Simulation summary

- La2O2Te in I4/mmm, (001) surface: DFT-r2SCAN surface energy 0.7 J m-2
- nickel metasilicate(100) in C2/c: r2SCAN+U surface energy 1.3 J m-2
- PrRh6Ge4 in P-6m2, (50-52) surface: DFT-r2SCAN surface energy 1.8 J m-2
- Mo3Mn3B4(011) in Amm2: DFT-r2SCAN surface energy 2.8 J m-2
- ScHf5(21-30) in P-62m: DFT-r2SCAN surface energy 2.0 J m-2
- Zr2Co3Ge4(001) in Cmce: DFT-r2SCAN surface energy 1.7 J m-2
- RbZn4P3(103) in P4/mmm: r2SCAN+rVV10 surface energy 0.5 J m-2
- Tm3Rh4Cd(0001) in R-3m: DFT-r2SCAN surface energy 1.7 J m-2
- TiW2Re in F-43m, (331) surface: DFT-r2SCAN surface energy 3.5 J m-2
- Zr3GeO8(110) in I-42m: DFT-r2SCAN surface energy 1.6 J m-2
- BeGeAsP(10-1) in Cc: DFT-r2SCAN (remark: may be polar) surface energy 1.1 J m-2
- Tc2Fe3Al3(114) in Immm: DFT-r2SCAN surface energy 2.1 J m-2
- Sr3(BO3)P(10-12) in P6_3/mmc: DFT-r2SCAN (remark: may be polar) surface energy 1.4 J m-2
- Ba2Pd2Sn(011) in Fdd2: DFT-r2SCAN surface energy 0.7 J m-2
- Ti2Mo2C3(101) in C2/m: DFT-r2SCAN surface energy 2.2 J m-2
- WCo3(10-11) in P-6m2: DFT-r2SCAN surface energy 2.2 J m-2
- Lu3Mg2CrS8 in R-3m, (02-21) surface: DFT-r2SCAN (remark: may be polar) surface energy 0.8 J m-2
- Co3Pt8 in C2/m, (113) surface: DFT-r2SCAN surface energy 1.7 J m-2
- Y2Zn2Te(0001) in P-6m2: r2SCAN+rVV10 surface energy 1.0 J m-2
- hexagonal tungsten monocarbide(20-21): DFT-r2SCAN surface energy 3.9 J m-2; vs measured: WC (P-6m2): mean surface energy 2.8 J/m²
- Mg2Zr5O12 in P-1, (10-2) surface: r2SCAN+rVV10 surface energy 1.3 J m-2
- stannous chlorofluoride(010) in Pnma: r2SCAN+rVV10 surface energy 0.3 J m-2
- Ti3Fe5P4(11-2) in Pm: DFT-r2SCAN surface energy 1.8 J m-2
- AgInTe2 in I-42d, (110) surface: r2SCAN+rVV10 surface energy 0.4 J m-2